[r²SCAN] KRb2Cs3F6 (space group C2/m): absolute value of eQV_zz/h at the potassium nucleus = 1.10 MHz, highest K NQR frequency = 0.552 MHz
[r²SCAN] RuMnHf2 (space group P4/mmm): absolute value of eQV_zz/h at the manganese nucleus = 5.10 MHz, highest Mn NQR frequency = 1.53 MHz, principal EFG component Vzz at the Ru site = -3.19 ×10²¹ V/m², ηQ(Ru) = 0.00, absolute value of eQV_zz/h at the ruthenium nucleus = 35.5 MHz, highest Ru NQR frequency = 10.6 MHz
[r2SCAN+U] SrCuVO5H (space group P2_12_12_1): absolute value of eQV_zz/h at the copper nucleus = 81.7 MHz, highest Cu NQR frequency = 42.6 MHz, principal EFG component Vzz at the V site = 3.08 ×10²¹ V/m², ηQ(V) = 0.33, absolute value of eQV_zz/h at the vanadium nucleus = 3.87 MHz, highest V NQR frequency = 0.819 MHz
[r²SCAN] PdInGa4 (space group I4/mcm): absolute value of eQV_zz/h at the indium nucleus = 274 MHz, highest In NQR frequency = 45.6 MHz, principal EFG component Vzz at the Ga site = 2.56 ×10²¹ V/m², ηQ(Ga) = 0.33, absolute value of eQV_zz/h at the gallium nucleus = 10.6 MHz, highest Ga NQR frequency = 5.40 MHz
[r2SCAN+rVV10] SrBaSb (space group P4/nmm): absolute value of eQV_zz/h at the strontium nucleus = 31.2 MHz, highest Sr NQR frequency = 5.20 MHz, principal EFG component Vzz at the Sb site = 2.60 ×10²¹ V/m², ηQ(Sb) = 0.00, absolute value of eQV_zz/h at the antimony nucleus = 34.2 MHz, highest Sb NQR frequency = 10.2 MHz
[r2SCAN+U+rVV10] MoCuKCl6 (space group C2/c): absolute value of eQV_zz/h at the copper nucleus = 92.9 MHz, highest Cu NQR frequency = 46.5 MHz, principal EFG component Vzz at the Mo site = 2.83 ×10²¹ V/m², ηQ(Mo) = 0.08, absolute value of eQV_zz/h at the molybdenum nucleus = 1.51 MHz, highest Mo NQR frequency = 0.451 MHz
[r2SCAN+rVV10] Bi2Mg4RbAs (space group P4/mmm): absolute value of eQV_zz/h at the magnesium nucleus = 7.96 MHz, highest Mg NQR frequency = 2.36 MHz, principal EFG component Vzz at the Bi site = 18.4 ×10²¹ V/m², ηQ(Bi) = 0.00, absolute value of eQV_zz/h at the bismuth nucleus = 188 MHz, highest Bi NQR frequency = 31.3 MHz
[r²SCAN] Cu3NiLa2As4 (space group P-4m2): absolute value of eQV_zz/h at the nickel nucleus = 2.59 MHz, highest Ni NQR frequency = 1.30 MHz